Simulation summary

Compound & Space group & Theory & Remark & E$_{mix}$ (ref. InSe and AlSe, both R3m) [meV/atom] \\
\hline
ordered Al$_{0.75}$In$_{0.25}$Se & Cm & HSE06+D3(BJ) & doubtful: it includes the strain energy of another functional's geometry & 5.619 \\